BaTlAs (space group #156), (11-20) face, 4.6 Å thick layer; DFT-PBEsol (remark: doubtful); E_vac − EF: 3.16 eV
Y5AuSe4 (space group I4/m), (100) surface, 18.1 Å film; N12; E_vac − EF: 2.55 eV
Nb5Mo4Al (space group P4/mmm), (110) surface, 9.1 Å film; DFT-PBEsol; E_vac − EF: 4.64 eV
half-Heusler ZrRuSb, (110) face, 6.6 Å thick layer; DFT-PBEsol; E_vac − EF: 3.95 eV
LaCrS3 (space group #62), (001) face, 19.4 Å thick layer; DFT-PBEsol; E_vac − EF: 4.49 eV
Zr2Ir6B (space group Fm-3m), (111) surface, 13.9 Å film; DFT-r2SCAN; E_vac − EF: 5.25 eV
AuAg4In (space group #65), (100) face, 6.1 Å thick layer; DFT (LDA); E_vac − EF: 4.79 eV
Y6Ga2Al (space group P-62m), (10-10) surface, 6.7 Å film; DFT-HSE06; E_vac − EF: 2.88 eV